Relaxed structures from a DFT study of interstitial H at the (101) twin boundary in monoclinic HfO2

They can include metastable forms and reference structures, such as a clean host or a free molecule. Learned potentials proposed many of the starting structures, and made any amorphous part.

A periodic cell (HHf80O160, charge +1), relaxed in r2SCAN:
241
Lattice="5.1817 7.9432 0 -5.1817 7.9432 0 0 0 33.8204" pbc="T T T"
Hf -2.706 7.935 0.13
Hf 2.476 7.935 0.13
O -3.828 5.97 0.19
O 1.353 5.97 0.19
O -1.035 9.115 0.31
O 4.147 9.115 0.31
O -1.587 6.861 1.502
O 3.595 6.861 1.502
O 1.256 3.798 1.57
Hf -0.18 5.419 1.632
O 1.256 11.741 1.57
Hf -0.18 13.362 1.632
Hf 0.208 1.975 1.743
Hf 0.208 9.918 1.743
O -1.363 3.674 1.83
O -1.363 11.617 1.83
O -3.607 8.384 1.913
O 1.575 8.384 1.913
O -0.985 8.933 3.137
O 4.197 8.933 3.136
O 1.285 5.845 3.16
O 1.285 13.789 3.16
Hf 2.396 4.016 3.449
Hf -2.354 7.446 3.36
Hf 2.827 7.445 3.359
Hf 2.396 11.959 3.449
O 0.984 2.555 3.685
O -1.239 5.634 3.663
O 0.984 10.498 3.686
O -1.239 13.577 3.663
O -1.632 2.998 4.812
O -3.845 7.89 4.838
O 1.337 7.89 4.838
O -1.632 10.94 4.812
Hf -0.203 1.566 5.023
Hf -0.202 9.509 5.024
Hf 0.236 6.069 5.134
Hf 0.236 14.013 5.133
O -1.318 7.684 5.333
O 3.864 7.684 5.332
O 1.701 4.675 5.363
O 1.701 12.618 5.364
O 1.284 2.004 6.527
O -0.877 5.009 6.506
O 1.283 9.948 6.528
O -0.877 12.951 6.505
Hf -2.347 3.621 6.713
Hf -2.347 11.563 6.712
Hf -2.791 8.128 6.816
Hf 2.389 8.129 6.814
O -1.238 9.739 7.019
O 3.943 9.74 7.018
O -4.266 6.748 7.057
O 0.915 6.748 7.057
O 1.356 4.063 8.208
O 3.5 7.05 8.176
O -1.681 7.05 8.179
O 1.356 12.006 8.21
Hf -0.197 5.674 8.401
Hf -0.197 13.616 8.398
Hf 0.245 2.24 8.487
Hf 0.244 10.182 8.492
O -1.307 3.844 8.713
O -3.46 8.8 8.74
O 1.72 8.799 8.74
O -1.307 11.786 8.712
O -3.896 6.112 9.902
O 1.285 6.108 9.903
O -0.859 9.098 9.864
O 4.32 9.101 9.857
Hf -2.344 7.728 10.077
Hf 2.836 7.724 10.073
Hf -2.787 4.292 10.178
Hf 2.395 4.292 10.176
O 0.932 2.898 10.41
O -1.238 5.904 10.398
O 0.931 10.841 10.415
O -1.235 13.846 10.39
O -1.659 3.231 11.553
O -3.811 8.174 11.59
O 1.364 8.158 11.589
O -1.661 11.171 11.554
Hf -0.186 1.84 11.748
Hf -0.188 9.783 11.758
Hf 0.245 6.341 11.874
Hf 0.252 14.297 11.86
O 1.67 4.907 12.108
O -1.295 7.96 12.094
O 3.895 7.961 12.078
O 1.677 12.859 12.109
O -0.928 5.345 13.244
O -0.926 13.308 13.212
O 1.277 2.271 13.268
O 1.285 10.208 13.254
Hf -2.35 3.899 13.441
Hf -2.339 11.848 13.438
Hf -2.769 8.424 13.549
Hf 2.401 8.39 13.529
O -1.24 2.055 13.754
O -4.134 6.935 13.785
O 1.033 6.911 13.788
O -1.243 10.002 13.761
O 3.647 7.433 15.01
O -1.539 7.469 15.014
O 1.447 4.211 15.12
O 1.434 12.168 15.088
Hf -0.126 13.883 15.139
Hf 0.198 2.485 15.222
Hf -0.163 5.933 15.17
Hf 0.25 10.42 15.254
O -1.152 12.055 15.297
O -1.191 4.091 15.362
O 1.654 8.987 15.402
O -3.565 9.035 15.483
O -4.117 6.727 16.619
O 1.062 6.748 16.613
O 3.908 9.82 16.738
O -1.322 9.921 16.721
Hf -2.451 7.893 16.783
Hf 2.738 7.904 16.763
Hf -2.438 3.923 17.046
Hf -2.284 11.907 16.991
O -1.318 5.889 17.105
O -1.299 13.78 17.11
O 1.079 10.681 17.212
O 1.007 2.879 17.299
H 0.845 3.761 17.778
O 1.559 4.955 18.365
O 1.625 12.936 18.407
O 3.907 8.003 18.501
O -1.248 8.079 18.469
Hf 0.191 6.471 18.556
Hf 0.217 14.364 18.575
Hf -0.245 1.849 18.733
O -3.827 8.205 18.739
Hf -0.162 9.888 18.666
O -1.54 3.46 18.821
O 1.361 8.201 18.763
O -1.53 11.438 18.823
O 1.003 2.901 20.037
O 1.021 10.87 20.048
O -1.264 6.026 20.064
O -1.268 13.931 20.075
Hf -2.796 4.414 20.285
Hf 2.38 4.388 20.282
Hf 2.78 7.81 20.394
Hf -2.375 7.86 20.383
O 1.264 6.197 20.544
O -3.924 6.225 20.559
O -0.961 9.314 20.59
O 4.198 9.291 20.609
O -1.308 3.97 21.739
O 1.632 8.844 21.724
O -3.542 8.859 21.721
O -1.319 11.905 21.746
Hf 0.225 2.358 21.967
Hf 0.225 10.297 21.955
Hf -0.213 5.795 22.064
Hf -0.213 13.73 22.066
O 1.342 4.168 22.231
O 1.343 12.12 22.236
O -1.681 7.19 22.267
O 3.493 7.173 22.277
O 0.91 6.844 23.409
O -4.274 6.85 23.41
O -1.26 9.854 23.433
O 3.919 9.855 23.431
Hf -2.81 8.244 23.648
Hf -2.369 3.738 23.749
Hf 2.37 8.245 23.65
Hf -2.364 11.679 23.75
O 1.261 2.123 23.922
O 1.264 10.066 23.922
O -0.886 5.115 23.958
O -0.881 13.051 23.965
O 1.7 4.81 25.084
O -1.327 7.799 25.113
O 3.855 7.8 25.115
O 1.703 12.756 25.085
Hf 0.224 6.193 25.331
Hf 0.225 14.138 25.332
Hf -0.217 1.687 25.428
Hf -0.216 9.63 25.425
O -1.699 3.066 25.646
O -3.845 8.02 25.614
O 1.336 8.017 25.612
O -1.7 11.006 25.648
O 0.899 2.764 26.767
O -1.255 5.754 26.806
O 0.899 10.707 26.765
O -1.256 13.697 26.806
Hf 2.374 4.145 27.01
Hf 2.374 12.089 27.01
Hf -2.363 7.579 27.111
Hf 2.818 7.578 27.111
O 1.268 5.965 27.296
O -0.892 8.967 27.32
O 4.289 8.968 27.321
O 1.268 13.909 27.296
O -1.331 3.703 28.493
O -3.493 8.637 28.46
O 1.688 8.637 28.46
O -1.331 11.646 28.492
Hf 0.224 2.088 28.69
Hf 0.223 10.031 28.689
Hf -0.215 5.529 28.801
Hf -0.215 13.472 28.801
O 1.325 3.909 28.984
O -1.645 6.96 29.012
O 3.537 6.96 29.012
O 1.325 11.852 28.984
O -4.208 6.521 30.137
O 0.974 6.521 30.137
O -1.249 9.597 30.161
O 3.932 9.597 30.161
Hf -2.794 7.982 30.374
Hf 2.388 7.982 30.375
Hf -2.363 11.411 30.463
Hf 2.818 11.411 30.463
O -0.992 4.956 30.688
O -3.905 9.813 30.662
O 1.277 9.812 30.662
O -0.992 12.899 30.688
O 1.571 4.409 31.912
O 1.571 12.352 31.912
O -1.369 7.643 31.998
O 3.813 7.643 31.998
Hf 0.203 5.943 32.08
Hf 0.203 13.886 32.08
Hf -0.185 1.445 32.193
Hf -0.185 9.388 32.193
O -1.592 2.887 32.319
O -3.931 7.767 32.253
O 1.251 7.767 32.253
O -1.592 10.83 32.319
O -1.034 5.14 33.515
O -1.034 13.083 33.515
O -3.83 9.94 33.632
O 1.352 9.94 33.632
Hf 2.476 3.964 33.692
Hf 2.476 11.907 33.693

A periodic cell (HHf80O160, charge +1), relaxed in r2SCAN:
241
Lattice="5.1817 7.9432 0 -5.1817 7.9432 0 0 0 33.8204" pbc="T T T"
Hf -2.733 7.978 0.128
Hf 2.449 7.978 0.127
O -3.857 6.012 0.19
O 1.325 6.012 0.19
O -1.061 9.155 0.307
O 4.121 9.155 0.307
O -1.619 6.902 1.504
O 3.563 6.902 1.503
O 1.226 3.839 1.569
Hf -0.211 5.46 1.627
O 1.226 11.782 1.568
Hf -0.211 13.403 1.627
Hf 0.177 2.015 1.74
Hf 0.177 9.958 1.74
O -1.394 3.715 1.827
O -1.394 11.658 1.827
O -3.638 8.424 1.911
O 1.544 8.424 1.911
O -1.018 8.972 3.135
O 4.164 8.972 3.135
O 1.25 5.885 3.16
O 1.251 13.828 3.16
Hf 2.361 4.056 3.446
Hf -2.39 7.484 3.358
Hf 2.793 7.484 3.357
Hf 2.362 11.999 3.446
O 0.949 2.594 3.685
O -1.276 5.671 3.663
O 0.948 10.537 3.685
O -1.276 13.614 3.663
O -1.671 3.034 4.812
O -3.882 7.926 4.84
O 1.299 7.927 4.838
O -1.671 10.979 4.811
Hf -0.24 1.604 5.02
Hf -0.242 9.548 5.019
Hf 0.197 6.107 5.132
Hf 0.198 14.05 5.132
O -1.356 7.721 5.333
O 3.825 7.721 5.332
O 1.661 4.712 5.362
O 1.662 12.654 5.362
O 1.243 2.039 6.529
O -0.918 5.043 6.505
O 1.242 9.984 6.526
O -0.917 12.988 6.505
Hf -2.389 11.6 6.71
Hf 2.792 11.598 6.711
Hf -2.833 8.164 6.814
Hf 2.347 8.165 6.809
O -1.282 9.775 7.017
O 3.901 9.774 7.018
O -4.306 6.781 7.058
O 0.874 6.782 7.058
O 1.31 4.095 8.209
O -1.725 7.084 8.181
O 3.459 7.085 8.177
O 1.312 12.04 8.21
Hf -0.243 5.706 8.396
Hf -0.238 13.649 8.398
Hf 0.2 2.272 8.489
Hf 0.198 10.217 8.488
O -1.354 3.875 8.714
O -3.511 8.827 8.742
O 1.675 8.833 8.737
O -1.352 11.823 8.71
O -3.943 6.136 9.91
O 1.237 6.143 9.9
O -0.922 9.14 9.854
O 4.276 9.134 9.864
Hf -2.396 7.752 10.077
Hf 2.795 7.758 10.064
Hf 2.346 4.33 10.173
Hf 2.348 12.263 10.181
O 0.885 2.93 10.415
O -1.284 5.927 10.393
O 0.88 10.876 10.413
O -1.283 13.878 10.396
O -1.708 3.249 11.565
O -3.874 8.19 11.599
O 1.298 8.205 11.565
O -1.709 11.218 11.552
Hf -0.262 9.821 11.743
Hf -0.223 1.868 11.758
Hf 0.198 6.368 11.863
Hf 0.195 14.311 11.879
O 1.63 4.944 12.105
O -1.346 7.985 12.076
O 3.828 7.989 12.084
O 1.634 12.888 12.121
O -0.969 5.377 13.23
O 1.222 10.251 13.24
O 1.243 2.314 13.266
O -0.973 13.319 13.259
Hf -2.376 3.92 13.442
Hf -2.392 11.869 13.446
Hf -2.83 8.438 13.549
Hf 2.287 8.473 13.463
O -1.271 2.058 13.774
O 1.006 6.949 13.774
O -4.22 6.953 13.796
O -1.293 10.02 13.751
H 4.446 8.163 14.675
O -1.578 7.499 14.999
O 3.741 7.561 14.958
O 1.383 4.298 15.087
O 1.361 12.183 15.084
Hf -0.207 5.975 15.165
Hf -0.1 13.766 15.187
Hf 0.213 2.575 15.288
O -1.256 4.145 15.345
Hf 0.174 10.4 15.285
O -3.639 8.996 15.423
O 1.626 8.989 15.384
O -1.235 12.031 15.36
O -4.124 6.723 16.606
O 1.038 6.772 16.593
O -1.347 9.873 16.716
O 3.849 9.895 16.721
Hf -2.468 7.939 16.796
Hf 2.671 7.967 16.868
O 3.802 5.99 17.021
Hf -2.472 11.935 17.047
Hf -2.46 3.952 17.057
O -1.346 5.937 17.104
O 1.049 2.816 17.215
O 1.058 10.693 17.205
O 1.61 5.063 18.41
O 1.58 12.959 18.408
O -1.226 8.108 18.485
O 3.959 8.109 18.492
Hf 0.182 6.479 18.552
Hf 0.203 14.432 18.555
Hf -0.178 1.993 18.668
O -3.792 8.225 18.714
O 1.414 8.22 18.695
Hf -0.2 9.943 18.666
O -1.549 3.523 18.819
O -1.541 11.489 18.799
O 1.024 2.972 20.035
O 1.018 10.9 20.038
O -1.275 6.057 20.062
O 3.912 6.062 20.056
Hf -2.811 4.462 20.284
Hf 2.375 4.475 20.286
Hf -2.374 7.898 20.379
Hf 2.814 7.899 20.389
O -3.929 6.277 20.552
O 1.252 6.283 20.563
O -0.967 9.366 20.588
O 4.224 9.364 20.591
O -1.315 4.021 21.74
O -3.54 8.909 21.714
O 1.642 8.907 21.716
O -1.314 11.966 21.736
Hf 0.222 10.348 21.95
Hf 0.224 2.409 21.951
Hf -0.215 5.845 22.061
Hf -0.211 13.787 22.061
O 1.341 4.23 22.231
O 1.339 12.17 22.229
O -1.681 7.241 22.264
O 3.501 7.238 22.266
O -1.263 1.964 23.428
O -4.273 6.898 23.407
O 0.906 6.9 23.41
O -1.265 9.909 23.428
Hf -2.815 8.298 23.64
Hf 2.366 8.297 23.644
Hf -2.369 3.788 23.744
Hf -2.369 11.733 23.744
O 1.259 2.173 23.917
O 1.258 10.115 23.918
O -0.892 5.167 23.961
O -0.89 13.11 23.959
O 1.693 4.861 25.081
O 3.848 7.85 25.109
O -1.334 7.851 25.109
O 1.693 12.803 25.081
Hf 0.217 6.246 25.328
Hf 0.218 14.188 25.328
Hf -0.223 1.736 25.419
Hf -0.224 9.68 25.419
O -1.705 3.116 25.643
O -3.853 8.07 25.611
O 1.329 8.07 25.613
O -1.705 11.06 25.643
O 0.889 2.811 26.764
O -1.266 5.805 26.804
O 0.889 10.754 26.764
O -1.266 13.748 26.804
Hf 2.362 4.193 27.004
Hf 2.362 12.136 27.004
Hf -2.374 7.628 27.106
Hf 2.808 7.628 27.107
O 1.256 6.013 27.294
O -0.906 9.018 27.316
O 4.276 9.018 27.316
O 1.256 13.956 27.293
O -1.345 3.75 28.489
O -3.509 8.683 28.458
O 1.673 8.683 28.458
O -1.345 11.693 28.49
Hf 0.208 2.136 28.686
Hf 0.208 10.079 28.686
Hf -0.23 5.575 28.796
Hf -0.23 13.518 28.796
O 1.309 3.956 28.983
O -1.659 7.008 29.01
O 3.523 7.008 29.01
O 1.309 11.899 28.983
O -4.226 6.565 30.136
O 0.956 6.565 30.136
O -1.267 9.644 30.16
O 3.915 9.644 30.16
Hf -2.814 8.026 30.37
Hf 2.368 8.026 30.37
Hf -2.382 11.456 30.46
Hf 2.8 11.456 30.46
O -1.013 5.002 30.685
O -3.924 9.857 30.661
O 1.258 9.857 30.661
O -1.013 12.945 30.685
O 1.547 4.453 31.91
O 1.547 12.396 31.91
O -1.391 7.686 31.994
O 3.791 7.687 31.994
Hf 0.18 5.987 32.077
Hf 0.18 13.93 32.077
Hf -0.208 1.488 32.188
Hf -0.208 9.431 32.187
O -1.614 2.931 32.319
O -3.954 7.811 32.251
O 1.228 7.811 32.251
O -1.615 10.874 32.319
O -1.062 5.185 33.513
O -1.062 13.128 33.513
O 1.327 2.039 33.632
O 1.327 9.982 33.632
Hf 2.449 4.005 33.69
Hf 2.449 11.948 33.69

A periodic cell (HHf80O160, charge +1), relaxed in r2SCAN:
241
Lattice="5.1817 7.9432 0 -5.1817 7.9432 0 0 0 33.8204" pbc="T T T"
O -0.866 9.125 0.034
O 4.316 9.125 0.034
O -1.421 6.874 1.227
O 3.761 6.874 1.227
O 1.422 3.81 1.293
O 1.422 11.753 1.293
Hf -0.015 5.432 1.355
Hf -0.014 13.375 1.355
Hf 0.374 1.987 1.467
Hf 0.374 9.93 1.467
O -1.197 3.687 1.553
O -3.441 8.396 1.636
O 1.741 8.396 1.636
O -1.197 11.63 1.553
O -3.732 5.859 2.883
O 1.45 5.86 2.883
O -0.821 8.948 2.86
O 4.36 8.948 2.86
Hf -2.19 7.459 3.084
Hf 2.992 7.46 3.084
Hf -2.622 4.03 3.173
Hf 2.559 4.03 3.172
O 1.149 2.567 3.409
O -1.076 5.647 3.387
O 1.149 10.51 3.409
O -1.076 13.591 3.387
O -1.467 3.015 4.536
O -1.467 10.959 4.535
O -3.682 7.905 4.561
O 1.5 7.905 4.561
Hf -0.041 1.583 4.747
Hf -0.041 9.525 4.746
Hf 0.399 6.085 4.857
Hf 0.399 14.028 4.857
O 1.86 4.687 5.085
O -1.155 7.7 5.057
O 4.027 7.701 5.057
O 1.861 12.631 5.085
O -0.719 5.029 6.231
O 1.445 9.965 6.25
O -0.719 12.973 6.229
O -3.737 9.964 6.25
Hf -2.186 3.64 6.438
Hf -2.185 11.582 6.436
Hf -2.632 8.145 6.537
Hf 2.55 8.146 6.537
O -1.08 1.816 6.744
O -1.079 9.759 6.741
O -4.1 6.759 6.778
O 1.082 6.759 6.779
O 1.514 4.079 7.931
O -1.514 7.078 7.903
O 3.668 7.077 7.904
O 1.518 12.029 7.929
Hf -0.038 5.696 8.123
Hf -0.034 13.637 8.124
Hf 0.405 2.257 8.213
Hf 0.406 10.206 8.21
O -1.147 3.868 8.444
O -1.145 11.811 8.435
O -3.314 8.803 8.46
O 1.869 8.808 8.461
O -0.718 1.195 9.588
O -3.74 6.128 9.631
O 1.443 6.128 9.623
O -0.715 9.14 9.584
Hf 2.995 7.749 9.797
Hf -2.185 7.753 9.801
Hf -2.626 4.321 9.911
Hf 2.55 4.313 9.896
O 1.115 2.89 10.13
O -1.084 5.934 10.118
O 1.105 10.859 10.125
O -1.082 13.873 10.122
O -1.475 3.287 11.295
O -3.653 8.173 11.325
O 1.524 8.178 11.321
O -1.473 11.241 11.289
Hf -0.031 1.871 11.48
Hf -0.026 9.824 11.473
Hf 0.398 6.362 11.596
Hf 0.396 14.315 11.6
O 1.79 4.892 11.812
O -1.122 7.999 11.816
O 4.062 7.993 11.805
O 1.815 12.887 11.855
O 1.448 10.287 12.918
O 1.433 2.289 12.985
O -0.794 5.41 12.962
O -0.846 13.407 12.982
Hf -2.191 3.924 13.183
Hf 2.554 8.411 13.245
Hf -2.211 11.888 13.162
Hf -2.622 8.422 13.265
O -1.104 2.066 13.498
O 1.254 6.859 13.493
O -4.042 6.968 13.541
O -1.098 10.05 13.48
O -1.374 7.468 14.742
O 1.578 4.219 14.856
Hf 0.032 5.968 14.889
Hf 0.332 10.501 14.942
O 1.604 12.13 14.919
Hf -0.125 14.04 14.901
Hf 0.376 2.496 14.975
O -1.014 4.15 15.047
O 3.695 7.548 14.955
O 1.597 8.981 14.951
O -3.362 9.016 15.14
O -1.065 12.123 15.06
O -1.175 2.047 16.419
O -3.99 6.755 16.366
O 1.197 6.865 16.379
O -1.114 9.925 16.445
Hf -2.299 7.896 16.503
Hf 2.545 8.452 16.629
Hf -2.254 3.972 16.734
Hf -2.292 11.72 16.735
O -1.163 5.877 16.851
O 1.211 2.69 16.954
O 1.436 10.352 16.979
O -1.066 13.582 17.011
H 3.331 6.014 17.444
O 1.838 5.021 18.081
O 4.065 8.036 18.115
O 1.707 12.865 18.106
O -1.067 8.073 18.192
Hf 0.377 6.427 18.286
Hf -0.029 1.932 18.396
Hf -0.025 9.885 18.444
Hf 0.445 14.418 18.361
O -3.616 8.216 18.505
O -1.392 3.469 18.559
O 1.525 8.201 18.558
O -1.447 11.321 18.591
O 1.139 2.953 19.764
O -1.094 6.008 19.788
O 1.171 10.872 19.793
O -1.073 13.953 19.796
Hf -2.622 4.397 20.002
Hf 2.549 4.392 20.011
Hf -2.178 7.85 20.12
Hf 2.989 7.828 20.124
O -0.752 1.306 20.31
O -3.729 6.219 20.283
O 1.435 6.197 20.282
O -0.736 9.259 20.349
O -3.334 8.88 21.444
O -1.141 3.955 21.466
O 1.852 8.869 21.457
O -1.141 11.901 21.47
Hf 0.399 2.348 21.684
Hf 0.414 10.295 21.706
Hf -0.034 5.783 21.791
Hf -0.033 13.723 21.802
O 1.517 4.164 21.967
O -1.515 7.164 22.007
O 3.665 7.158 22.009
O 1.523 12.122 21.97
O -4.106 6.861 23.133
O 1.077 6.856 23.132
O -1.081 1.906 23.158
O -1.08 9.851 23.166
Hf -2.63 8.244 23.376
Hf 2.551 8.241 23.38
Hf -2.186 3.736 23.477
Hf -2.192 11.676 23.477
O -3.742 10.064 23.65
O -0.696 5.1 23.69
O 1.443 10.067 23.656
O -0.696 13.043 23.693
O 1.886 4.821 24.809
O -1.15 7.799 24.843
O 4.033 7.798 24.843
O 1.888 12.765 24.809
Hf 0.401 6.196 25.057
Hf 0.402 14.14 25.06
Hf -0.038 1.687 25.153
Hf -0.04 9.631 25.157
O -3.667 8.02 25.34
O 1.514 8.02 25.34
O -1.526 3.06 25.374
O -1.528 11.003 25.377
O 1.07 2.772 26.491
O -1.078 5.756 26.534
O 1.071 10.716 26.492
O -1.078 13.7 26.534
Hf -2.631 4.149 26.735
Hf 2.55 4.149 26.736
Hf -2.187 7.581 26.838
Hf 2.994 7.582 26.839
O -3.738 5.969 27.022
O 1.444 5.969 27.021
O -0.713 8.968 27.049
O 4.469 8.968 27.048
O -1.156 3.707 28.219
O -3.315 8.646 28.185
O 1.866 8.647 28.185
O -1.156 11.65 28.219
Hf 0.398 2.095 28.415
Hf 0.398 10.038 28.417
Hf -0.04 5.534 28.527
Hf -0.04 13.477 28.527
O 1.499 3.916 28.71
O -1.473 6.963 28.739
O 3.709 6.963 28.739
O 1.5 11.86 28.71
O -1.076 1.661 29.888
O -4.037 6.531 29.862
O 1.145 6.531 29.862
O -1.076 9.604 29.888
Hf -2.621 7.99 30.099
Hf 2.56 7.99 30.099
Hf -2.19 3.475 30.189
Hf -2.191 11.418 30.189
O -0.818 4.962 30.413
O -3.732 9.821 30.387
O 1.45 9.821 30.387
O -0.819 12.905 30.414
O 1.742 4.42 31.635
O 1.742 12.363 31.636
O -1.198 7.651 31.723
O 3.984 7.651 31.723
Hf 0.374 5.953 31.805
Hf 0.374 13.896 31.805
Hf -0.015 1.454 31.917
Hf -0.015 9.397 31.917
O -1.421 2.896 32.045
O -3.76 7.777 31.977
O 1.422 7.777 31.977
O -1.421 10.839 32.045
O -0.866 5.152 33.239
O -0.866 13.095 33.239
Hf -2.537 3.974 33.417
O -3.661 9.951 33.356
O 1.521 9.951 33.356
Hf -2.537 11.917 33.417
O -3.661 5.981 33.735
O 1.521 5.981 33.735
Hf -2.538 7.947 33.675
Hf 2.644 7.947 33.675

A periodic cell (HHf80O160, charge +1), relaxed in r2SCAN:
241
Lattice="5.1817 7.9432 0 -5.1817 7.9432 0 0 0 33.8204" pbc="T T T"
Hf -2.745 7.975 0.133
Hf 2.437 7.975 0.133
O -3.868 6.008 0.193
O 1.313 6.008 0.193
O -1.072 9.151 0.309
O 4.109 9.151 0.309
O -1.63 6.898 1.506
O 3.551 6.898 1.506
O 1.212 3.835 1.572
Hf -0.224 5.456 1.632
O 1.213 11.778 1.572
Hf -0.224 13.399 1.632
Hf 0.165 2.011 1.745
Hf 0.165 9.954 1.745
O -1.407 3.71 1.827
O -1.407 11.654 1.827
O -3.65 8.42 1.913
O 1.532 8.421 1.913
O -1.031 8.966 3.136
O 4.151 8.966 3.136
O 1.238 5.88 3.162
O 1.238 13.823 3.163
Hf -2.402 7.478 3.361
Hf 2.78 7.478 3.362
Hf 2.349 4.05 3.45
Hf 2.349 11.993 3.45
O 0.935 2.589 3.687
O -1.288 5.664 3.663
O 0.935 10.532 3.687
O -1.288 13.608 3.663
O -1.684 3.027 4.813
O -3.895 7.92 4.84
O 1.286 7.92 4.84
O -1.684 10.97 4.813
Hf -0.253 1.597 5.023
Hf -0.253 9.54 5.023
Hf 0.185 6.099 5.135
Hf 0.185 14.042 5.136
O -1.369 7.714 5.332
O 3.813 7.714 5.332
O 1.65 4.705 5.364
O 1.65 12.648 5.364
O 1.229 2.033 6.529
O -0.931 5.035 6.504
O 1.229 9.976 6.529
O -0.93 12.977 6.505
Hf -2.402 11.589 6.714
Hf 2.78 11.589 6.713
Hf -2.846 8.156 6.814
Hf 2.335 8.156 6.815
O -1.294 9.765 7.018
O 3.888 9.765 7.018
O -4.321 6.775 7.059
O 0.86 6.774 7.058
O 1.298 4.087 8.21
O -1.737 7.076 8.178
O 3.443 7.073 8.177
O 1.297 12.028 8.212
Hf -0.256 5.697 8.397
Hf -0.255 13.64 8.399
Hf 0.186 2.263 8.493
Hf 0.186 10.204 8.493
O -1.365 3.868 8.71
O -3.517 8.824 8.739
O 1.662 8.821 8.74
O -1.365 11.809 8.711
O -3.956 6.133 9.902
O 1.223 6.133 9.902
O -0.924 9.125 9.866
O 4.263 9.118 9.859
Hf -2.407 7.749 10.075
Hf 2.779 7.746 10.074
Hf 2.333 4.312 10.176
Hf 2.332 12.255 10.174
O 0.869 2.917 10.415
O -1.301 5.922 10.394
O 0.872 10.855 10.415
O -1.299 13.864 10.391
O -1.727 3.24 11.547
O -3.877 8.187 11.588
O 1.304 8.178 11.593
O -1.72 11.2 11.557
Hf -0.251 1.854 11.758
Hf -0.251 9.805 11.76
Hf 0.187 6.368 11.857
Hf 0.187 14.307 11.869
O 1.602 4.926 12.103
O -1.347 7.98 12.086
O 3.824 7.972 12.078
O 1.594 12.854 12.101
O -1.022 5.358 13.215
O -0.999 13.324 13.234
O 1.219 2.292 13.265
O 1.226 10.208 13.28
Hf -2.44 3.877 13.43
Hf -2.413 11.87 13.441
Hf -2.835 8.425 13.539
Hf 2.341 8.398 13.542
O -1.307 2.055 13.75
O -4.199 6.937 13.776
O 0.965 6.911 13.787
O -1.303 10.037 13.76
O -1.578 7.47 15.003
O 3.614 7.505 15.001
O 1.317 4.272 15.085
Hf -0.283 5.859 15.091
O 1.323 12.211 15.062
Hf 0.179 2.487 15.249
Hf -0.2 13.898 15.158
O -1.313 4.07 15.323
Hf 0.153 10.481 15.268
O -3.595 9.003 15.417
O -1.286 12.089 15.355
O 1.52 8.965 15.459
H 0.808 7.771 16.045
O 0.969 6.889 16.526
O -4.141 6.748 16.612
O 3.844 9.847 16.713
O -1.356 9.899 16.719
Hf -2.476 7.933 16.778
Hf 2.859 7.974 16.833
Hf -2.49 11.903 17.041
Hf -2.482 3.971 17.061
O -1.312 5.887 17.086
O 3.822 5.989 17.102
O 1.027 2.794 17.205
O 1.024 10.758 17.21
O 1.579 5.102 18.341
O 1.616 12.997 18.422
O -1.23 8.101 18.462
O 3.99 8.122 18.527
Hf 0.16 6.495 18.602
Hf 0.212 14.431 18.57
Hf -0.164 2.007 18.685
O -3.786 8.235 18.736
O 1.408 8.222 18.704
Hf -0.201 9.942 18.654
O -1.573 3.5 18.814
O -1.578 11.479 18.81
O 1.009 3.002 20.039
O 0.994 10.922 20.036
O -1.279 6.066 20.07
O 3.901 6.069 20.063
Hf -2.819 4.457 20.295
Hf 2.374 4.492 20.275
Hf -2.389 7.909 20.383
Hf 2.804 7.915 20.387
O -3.935 6.275 20.57
O 1.239 6.281 20.556
O -0.966 9.355 20.58
O 4.217 9.375 20.612
O -1.325 4.028 21.746
O -3.543 8.926 21.715
O 1.632 8.917 21.716
O -1.333 11.97 21.73
Hf 0.214 2.421 21.964
Hf 0.207 10.351 21.95
Hf -0.224 5.851 22.076
Hf -0.226 13.793 22.066
O 1.332 4.242 22.234
O 1.326 12.168 22.235
O -1.698 7.241 22.271
O 3.482 7.238 22.27
O -1.273 1.97 23.434
O -4.29 6.909 23.409
O 0.894 6.908 23.414
O -1.276 9.914 23.427
Hf -2.825 8.302 23.646
Hf 2.356 8.303 23.649
Hf -2.382 11.738 23.747
Hf -2.384 3.792 23.752
O 1.247 2.179 23.922
O 1.246 10.118 23.921
O -0.9 5.168 23.967
O -0.898 13.109 23.96
O 1.684 4.867 25.084
O -1.345 7.855 25.111
O 3.836 7.853 25.112
O 1.682 12.81 25.084
Hf 0.207 6.25 25.337
Hf 0.206 14.193 25.333
Hf -0.235 1.74 25.426
Hf -0.235 9.684 25.424
O -1.72 3.117 25.648
O -3.864 8.073 25.614
O 1.318 8.074 25.617
O -1.719 11.061 25.645
O 0.877 2.815 26.767
O -1.277 5.807 26.807
O 0.876 10.759 26.767
O -1.277 13.75 26.805
Hf 2.352 4.196 27.009
Hf 2.351 12.139 27.011
Hf -2.386 7.631 27.112
Hf 2.797 7.631 27.112
O 1.245 6.015 27.298
O -0.915 9.019 27.319
O 4.267 9.019 27.32
O 1.245 13.959 27.297
O -1.357 3.751 28.492
O -3.519 8.686 28.461
O 1.663 8.686 28.461
O -1.356 11.694 28.491
Hf 0.197 2.138 28.692
Hf 0.197 10.08 28.691
Hf -0.241 5.577 28.802
Hf -0.241 13.52 28.801
O 1.299 3.957 28.986
O -1.671 7.008 29.013
O 3.511 7.008 29.013
O 1.298 11.901 28.986
O -4.237 6.566 30.139
O 0.945 6.566 30.139
O -1.278 9.645 30.162
O 3.904 9.644 30.162
Hf -2.825 8.027 30.375
Hf 2.357 8.027 30.375
Hf -2.393 11.457 30.465
Hf 2.789 11.456 30.466
O 1.247 1.913 30.664
O -1.023 5.001 30.688
O 1.247 9.856 30.664
O -1.023 12.944 30.688
O 1.537 4.452 31.912
O 1.537 12.395 31.912
O -1.401 7.685 31.995
O 3.78 7.685 31.995
Hf 0.169 5.986 32.082
Hf 0.169 13.929 32.082
Hf -0.219 1.487 32.193
Hf -0.219 9.43 32.193
O -1.626 2.929 32.323
O -3.964 7.809 32.255
O 1.218 7.809 32.255
O -1.626 10.872 32.322
O -1.074 5.183 33.515
O -1.074 13.126 33.515
O 1.315 2.038 33.635
O 1.315 9.981 33.635
Hf 2.437 4.003 33.695
Hf 2.437 11.946 33.695
